crystal  symmetry  theory  result
GaInPd6Ba2  R-3, No. 148  DFT (r2SCAN)  mean atomic volume 22.4 Å³/atom
Cu2BiLiF8  I422, No. 97  r2SCAN+U  nearest-neighbour Cu–F distance 1.90 Å; nearest-neighbour Li–F distance 2.30 Å; nearest-neighbour Bi–F distance 2.35 Å